formula & symmetry & functional & remark & heat of formation [eV/atom] & experiment \\
\hline
Sn2Ge4SiC & #42 & optPBE-vdW & - & 0.32 & - \\
zirconium palladium aluminum silicide (Zr3PdAl3Si2) & #189 & optB86b-vdW & - & -0.74 & - \\
barium monoxide & #186 & DFT (LDA) & - & -2.81 & BaO (Fm-3m): formation enthalpy = -553.5 kJ/mol \\
Sc2ZnTiO6 & R-3 & DFT-r2SCAN & - & -3.16 & - \\
SrMg2H6 & P4/mmm & RPA@r²SCAN & - & -0.42 & - \\
PbMg3Se2Te2 & Amm2 & PET-MAD-S 1.6 (machine-learned potential) & - & -1.04 & - \\
CaAl2Sb2 & R-3m & vdW-DF3-opt2 & doubtful: it includes the strain energy of another functional's geometry & -0.46 & - \\
cesium rubidium gold fluoride (CsRbAu2F8) & #44 & DFT (LDA) & doubtful: it includes the strain energy of another functional's geometry & -1.92 & - \\
BeGaAlSe4 & I-4 & DFT-PBEsol & - & -0.73 & - \\
LaNi2Ga & R-3m & DFT-r2SCAN & - & -0.51 & - \\
Hf-Ta-In-Al compound HfTaInAl & #99 & DFT-r2SCAN & - & -0.20 & - \\
lithium magnesium tin selenide (Li2MgSnSe4) & #10 & DFT-r2SCAN & - & -1.05 & - \\